Within vdW-DF2, intermetallic Au2Ag8InSn (P-1) (remark: doubtful: it includes the strain energy of another functional's geometry) is found to have a ΔH_mix relative to AuAg4In (C2/m) and AuAg4Sn (C2/m) of 1.681 meV per atom.